Simulation summary

Compound	Space group	Case	Theory	Remark	Result
tetragonal BaFeSi$_3$	I4mm, No. 107	(100) face, 12.7 Å thick	HSE	-	net spin moment 0.46 μ_B/atom
monoclinic AlGa$_2$P$_3$	Cc, No. 9	neutral V$_{\mathrm{Al}}$ center, supercell size: 48 atoms	HSE	-	calculated largest energy gap near the Fermi level 1.242 eV; calculated HOMO-LUMO gap 0.280 eV; maximum local spin moment 0.410 μ_B
MgRh2Zn2	-	(100) film, about 14 Å thick (on the ordered crystal's own axes), with Al for the outermost Zn	vdW-DF-cx	-	calculated bandgap 0.00 eV
Sn4Ge3	P1	-	BEEF-vdW	-	density of states within about 0.4 eV of the Fermi energy 0.111 states/eV per atom
tetragonal Hf$_2$Si$_2$W	P4/mbm, No. 127	(100) face, 13.2 Å thick	r2SCAN+SOC	-	electron work function 4.12 eV
SrI2	R-3m	Se substituting for I (site 2 of 2), 1 in 16	HSE06+D3	-	unit-cell parameter a 4.813 Å; lattice parameter c 42.25 Å; average distance from the dopant site to its 3 nearest neighbors 3.077 Å; relative change in volume per atom -0.469 %
trigonal SeTaTe	P3m1, No. 156	nanosheet, 4 layers thick	HISS	-	calculated bandgap 0.00 eV
trigonal C$_2$Nb$_3$P$_2$Ti	P3m1, No. 156	(11$\bar{2}$0) face, 8.1 Å thick	HSE12s	-	calculated bandgap 0.00 eV
Fr2PdH6	Fm-3m	-	MS1	-	harmonic mean of the directional hole effective masses 1.900 mₑ
tetragonal HgTe$_3$Zn$_2$	I$\bar{4}$m2, No. 119	-	GGA-PBEsol	without LO-TO splitting	highest Γ-point phonon frequency 185 cm⁻¹
triclinic AlGa$_3$InP$_5$	P1, No. 1	neutral Al$_{\mathrm{Ga}}$ center (site 2 of 3), relative to the pure elements, supercell of 40 atoms	LDA	doubtful: it includes the strain energy of another functional's geometry	formation enthalpy -0.43 eV
rhombohedral As$_2$B$_4$PSb	R3m, No. 160	neutral B$_{\mathrm{Sb}}$ center, supercell size: 32 atoms	AM05	-	calculated largest energy gap near the Fermi level 0.253 eV; calculated HOMO-LUMO gap 0.000 eV
tetragonal As$_3$GaHf$_2$	P$\bar{4}$m2, No. 115	-	GGA-PBEsol	-	density of states within about 0.4 eV of the Fermi energy 0.340 states/eV per atom
CF$_2$Sc$_2$	-	neutral V$_{\mathrm{Sc}}$ center in a sheet, supercell size: 35 atoms	GGA-PBEsol	doubtful	total spin moment per cell 1 μ_B
tetragonal CdSe$_3$Zn$_2$	I$\bar{4}$m2, No. 119	neutral V$_{\mathrm{Cd}}$ center, relative to the pure elements, supercell of 30 atoms	GGA-PBEsol	-	formation enthalpy 3.02 eV
Cu2GeSTe2	Imm2	(100) surface, 8.3 Å film	vdW-DF3-opt1	-	electron work function 5.22 eV
LaPd4Sn2	I4/mcm	(101) surface, 5.8 Å film	r²SCAN	-	density of states within about 0.2 eV of the Fermi energy 0.675 states/eV per atom
orthorhombic AgAu$_2$GeSr	Imm2, No. 44	-	HSE	-	calculated bandgap 0.00 eV
orthorhombic CuGdO$_4$Y	Cmcm, No. 63	-	HISS	-	maximum local spin moment 6.920 μ_B
monoclinic In$_8$Sn$_3$	C2/m, No. 12	(110) face, 8.7 Å thick	PET-OMat-S (machine-learned potential)	-	surface energy γ 0.32 J/m2
tetragonal Ni$_2$PdSn	P4/mmm, No. 123	Cd$_{\mathrm{Pd}}$ center, 1-in-8 replacement	optPBE-vdW	doubtful: it includes the strain energy of another functional's geometry	substitutional energy 1.01 eV
tetragonal Ru$_2$Y$_3$Zn	P4/mmm, No. 123	(110) face, 7.2 Å thick	GGA-PBEsol	-	calculated bandgap 0.00 eV
orthorhombic Ga$_5$Rh$_6$Sc	Cmmm, No. 65	(010) face, 19.2 Å thick	LDA	doubtful: it includes the strain energy of another functional's geometry	surface energy γ 1.79 J/m2
trirutile-type nickel tantalate	-	Ru$_{\mathrm{Ni}}$ center, 1-in-4 replacement	PBEsol+DMFT	-	largest long-lived d-shell local moment in the paramagnetic state 1.868 μ_B; largest unscreened (instantaneous) d-shell local moment 1.909 μ_B
rhombohedral CuRh$_4$	R$\bar{3}$m, No. 166	(10$\bar{1}$1) face, 4.6 Å thick	GGA-PBEsol	-	surface energy γ 2.63 J/m2
Sc3C	R-3m	(11-20) surface, 9.8 Å film	r²SCAN	-	mean nearest-neighbour distance 2.394 Å; film thickness measured between the outermost atomic centers 8.194 Å; smallest interatomic separation 2.107 Å
A15 GeMo$_3$	Pm$\bar{3}$n, No. 223	Na$_{\mathrm{Mo}}$ center, 1-in-24 replacement	r²SCAN	-	unit-cell parameter a 4.943 Å; average distance from the dopant site to its 14 nearest neighbors 2.883 Å; relative change in volume per atom 0.503 %
hexagonal Al$_3$RuSn$_2$Y$_3$	P$\bar{6}$2m, No. 189	(10$\bar{1}$0) face, 12.4 Å thick	r²SCAN	-	mean nearest-neighbour distance 2.767 Å; film thickness measured between the outermost atomic centers 10.89 Å; smallest interatomic separation 2.608 Å
tetragonal CoNi$_5$	P4/mmm, No. 123	(101) face, 11.9 Å thick	r²SCAN	-	surface energy γ 2.49 J/m2
rhombohedral AsTe$_2$Tl	R3m, No. 160	neutral Cu$_{\mathrm{i}}$ center, relative to the pure elements, supercell of 28 atoms	WC	doubtful: it includes the strain energy of another functional's geometry	formation enthalpy 0.39 eV
tetragonal SrTiO3	I4/mcm	S substituting for O (6-fold site), 1 in 24	r2SCAN+D3(BJ)	-	substitutional energy 4.41 eV
orthorhombic Al$_3$NP$_2$	Imm2, No. 44	Zn$_{\mathrm{Al}}$ center (next to 2 N), 1-in-27 replacement	r²SCAN	-	unit-cell parameter a 3.566 Å; length of lattice vector b 10.92 Å; lattice parameter c 5.093 Å; average distance from the dopant site to its 2 nearest neighbors 2.247 Å; relative change in volume per atom 0.104 %